formula & system & theory & remark & kiz (Maxwellian, Te = 2 eV) [m³/s] & kiz (Maxwellian, Te = 3 eV) [m³/s] & kiz (Maxwellian, Te = 5 eV) [m³/s] & kiz (Maxwellian, Te = 10 eV) [m³/s] \\
\hline
gaseous Zr(OMe)3 & name: trimethoxozirconium & binary-encounter-Bethe (BEB) theory on Hartree-Fock orbitals with an ωB97M-V threshold & not checked against measurements; Hartree-Fock's electronic state may differ from DFT's & 1.2e-15 & 5.5e-15 & 2.6e-14 & 1.2e-13 \\
gaseous WBr & name: tungsten monobromide & binary-encounter-Bethe (BEB) theory on Hartree-Fock orbitals with an ωB97M-V threshold & not checked against measurements; its ionization threshold is unsure; Hartree-Fock's electronic state may differ from DFT's & 7.3e-16 & 4.6e-15 & 2.4e-14 & 9.6e-14 \\
gaseous MoCp2Br2 & name: dibromobis(cyclopentadienyl)molybdenum & binary-encounter-Bethe (BEB) theory on Hartree-Fock orbitals with an ωB97M-V threshold & not checked against measurements; Hartree-Fock's electronic state may differ from DFT's & 2.2e-15 & 1.3e-14 & 6.4e-14 & 2.8e-13 \\
gaseous LuF & name: lutetium monofluoride & binary-encounter-Bethe (BEB) theory on Hartree-Fock orbitals with an ωB97M-V threshold & not checked against measurements; Hartree-Fock's electronic state may differ from DFT's & 1e-15 & 4.7e-15 & 1.8e-14 & 5.8e-14 \\
gaseous SiBr(NMe2)2 & name: bromobis(dimethylamido)silicon & binary-encounter-Bethe (BEB) theory on Hartree-Fock orbitals with an ωB97M-V threshold & not checked against measurements & 8.7e-16 & 5.6e-15 & 3.2e-14 & 1.6e-13 \\
gaseous IrCp(CO)(PMe3) & name: carbonyl(cyclopentadienyl)(trimethylphosphine)iridium & binary-encounter-Bethe (BEB) theory on Hartree-Fock orbitals with an ωB97M-V threshold & not checked against measurements; Hartree-Fock's electronic state may differ from DFT's & 1.8e-15 & 9.6e-15 & 4.9e-14 & 2.3e-13 \\
gaseous SiH(OH)2 & name: hydridodihydroxosilicon & binary-encounter-Bethe (BEB) theory on Hartree-Fock orbitals with an ωB97M-V threshold & not checked against measurements & 2.8e-16 & 1.7e-15 & 9e-15 & 4.4e-14 \\
gaseous HfCl3Br & name: bromotrichlorohafnium & binary-encounter-Bethe (BEB) theory on Hartree-Fock orbitals with an ωB97M-V threshold & not checked against measurements; Hartree-Fock's electronic state may differ from DFT's & 2.4e-16 & 2.6e-15 & 2e-14 & 1.1e-13 \\
gaseous Ir(SiH3)(CO)3 & name: tricarbonyl(silyl)iridium & binary-encounter-Bethe (BEB) theory on Hartree-Fock orbitals with an ωB97M-V threshold & not checked against measurements; Hartree-Fock's electronic state may differ from DFT's & 5e-16 & 3.7e-15 & 2.2e-14 & 1.1e-13 \\
gaseous InMe(NH2)2 & name: diamido(methyl)indium & binary-encounter-Bethe (BEB) theory on Hartree-Fock orbitals with an ωB97M-V threshold & not checked against measurements & 4e-16 & 2.9e-15 & 1.7e-14 & 8.5e-14 \\
gaseous Zr(NH2)3(NMe2) & name: triamido(dimethylamido)zirconium & binary-encounter-Bethe (BEB) theory on Hartree-Fock orbitals with an ωB97M-V threshold & not checked against measurements; Hartree-Fock's electronic state may differ from DFT's & 7.2e-16 & 4.9e-15 & 2.8e-14 & 1.4e-13 \\
gaseous HfCpH2 & name: (cyclopentadienyl)dihydridohafnium & binary-encounter-Bethe (BEB) theory on Hartree-Fock orbitals with an ωB97M-V threshold & not checked against measurements; Hartree-Fock's electronic state may differ from DFT's & 1.2e-15 & 6.3e-15 & 3.1e-14 & 1.3e-13 \\